r2SCAN meta-GGA run on Ru2PtCu4Al3 (P3m1, No. 156), lattice parameters set to Co2PtCu4Al3 values finished: DOS near E_F (about ±0.2 eV) = 0.671 states/eV per atom
MS-B86bl run on Pt3Ni (P4/mmm, No. 123), under uniaxial strain of +1.6% in the [001] direction finished: DOS near E_F (about ±0.2 eV) = 0.947 states/eV per atom, average Fermi velocity = 4.418 10⁵ m/s, spin polarization P close to the Fermi level = -9.75 %, largest atomic spin magnetic moment = 1.042 Bohr magnetons, energy difference ΔE with respect to the unstrained lattice = 2.218 meV per atom, uniaxial normal stress (compression negative) = 3.315 GPa